{"formula": "Mg4RhIrGe2", "sg": "P-6m2", "xc": "DFT (r2SCAN)", "ε2^inter(0.5 eV)": 3.0, "ε2^inter(0.75 eV)": 16, "ε2^inter(1 eV)": 18, "ε2^inter(1.25 eV)": 16, "ε2^inter(1.5 eV)": 13, "ε2^inter(2 eV)": 15}
{"formula": "Ti2WSn", "sg": "P4/mmm", "xc": "DFT (r2SCAN)", "ε2^inter(3 eV)": 20, "ε2^inter(5 eV)": 13}
{"formula": "MoIr5Ga4", "sg": "P4/mmm", "xc": "DFT (r2SCAN)", "ε2^inter(0.5 eV)": 79, "ε2^inter(0.75 eV)": 46, "ε2^inter(1 eV)": 33, "ε2^inter(1.25 eV)": 28, "ε2^inter(1.5 eV)": 23, "ε2^inter(2 eV)": 18}
{"formula": "YCuZn", "sg": "Pnma", "xc": "DFT (r2SCAN)", "ε2^inter(0.5 eV)": 92, "ε2^inter(0.75 eV)": 60, "ε2^inter(1 eV)": 46, "ε2^inter(1.25 eV)": 31, "ε2^inter(1.5 eV)": 20, "ε2^inter(2 eV)": 12}
{"formula": "Pt3In2Ga2", "sg": "C2/m", "xc": "DFT (r2SCAN)", "ε2^inter(0.5 eV)": 73, "ε2^inter(0.75 eV)": 36, "ε2^inter(1 eV)": 29, "ε2^inter(1.25 eV)": 24, "ε2^inter(1.5 eV)": 20, "ε2^inter(2 eV)": 10}
{"formula": "SrLaIn", "sg": "P63/mmc", "xc": "DFT (r2SCAN)", "ε2^inter(0.5 eV)": 30, "ε2^inter(0.75 eV)": 28, "ε2^inter(1 eV)": 27, "ε2^inter(1.25 eV)": 34, "ε2^inter(1.5 eV)": 28, "ε2^inter(2 eV)": 19}
{"formula": "Ti4N", "sg": "Cmmm", "xc": "DFT (r2SCAN)", "ε2^inter(0.5 eV)": 39, "ε2^inter(0.75 eV)": 37, "ε2^inter(1 eV)": 31, "ε2^inter(1.25 eV)": 29, "ε2^inter(1.5 eV)": 27, "ε2^inter(2 eV)": 21}
{"formula": "CrFe6Ge", "sg": "Pm-3", "xc": "DFT (r2SCAN)", "ε2^inter(0.5 eV)": 72, "ε2^inter(0.75 eV)": 55, "ε2^inter(1 eV)": 35, "ε2^inter(1.25 eV)": 30, "ε2^inter(1.5 eV)": 35, "ε2^inter(2 eV)": 31}
{"formula": "La2AgZn4Ga3", "sg": "P-4m2", "xc": "DFT (r2SCAN)", "ε2^inter(3 eV)": 12, "ε2^inter(5 eV)": 8.1}
{"formula": "La2CuIn8", "sg": "P4/mmm", "xc": "DFT (r2SCAN)", "ε2^inter(3 eV)": 9.0, "ε2^inter(5 eV)": 6.3}
{"formula": "Sr2Rh4AgSn3", "sg": "P-4m2", "xc": "DFT (r2SCAN)", "ε2^inter(0.5 eV)": 65, "ε2^inter(0.75 eV)": 56, "ε2^inter(1 eV)": 35, "ε2^inter(1.25 eV)": 29, "ε2^inter(1.5 eV)": 19, "ε2^inter(2 eV)": 15}
{"formula": "ScPt2", "sg": "C2/m", "xc": "DFT (r2SCAN)", "ε2^inter(0.5 eV)": 21, "ε2^inter(0.75 eV)": 29, "ε2^inter(1 eV)": 31, "ε2^inter(1.25 eV)": 29, "ε2^inter(1.5 eV)": 28, "ε2^inter(2 eV)": 22}
{"formula": "Ta5AuS", "sg": "F-43m", "xc": "DFT (r2SCAN)", "ε2^inter(3 eV)": 18, "ε2^inter(5 eV)": 14}
{"formula": "LaAgGa", "sg": "P-6m2", "xc": "DFT (r2SCAN)", "ε2^inter(0.5 eV)": 44, "ε2^inter(0.75 eV)": 37, "ε2^inter(1 eV)": 39, "ε2^inter(1.25 eV)": 24, "ε2^inter(1.5 eV)": 28, "ε2^inter(2 eV)": 19}
{"formula": "Ca2LaAl", "sg": "P4mm", "xc": "DFT (r2SCAN)", "ε2^inter(0.5 eV)": 87, "ε2^inter(0.75 eV)": 63, "ε2^inter(1 eV)": 44, "ε2^inter(1.25 eV)": 29, "ε2^inter(1.5 eV)": 23, "ε2^inter(2 eV)": 10}
{"formula": "SrNi5Sn2", "sg": "Immm", "xc": "DFT (r2SCAN)", "ε2^inter(0.5 eV)": 80, "ε2^inter(0.75 eV)": 49, "ε2^inter(1 eV)": 37, "ε2^inter(1.25 eV)": 28, "ε2^inter(1.5 eV)": 20, "ε2^inter(2 eV)": 12}